Computed values

With r2SCAN-D4/SMD//B3LYP-D4 with no outer waters, we obtain for the aqueous conversion of [Pt(CH3N5)(OH)4(H2O)] (octahedral, singlet, ligand bound by 1 ring N, protonated at ring N) to [Pt(CH2N5)(OH)3(H2O)2] (octahedral, singlet, ligand bound by 1 ring N) (balanced by liquid water; ligand, in any protonation state: 5-aminotetrazolate) (remark: not checked against measurements) a ΔG⦵ at 25 °C of 9.9 kJ mol⁻¹.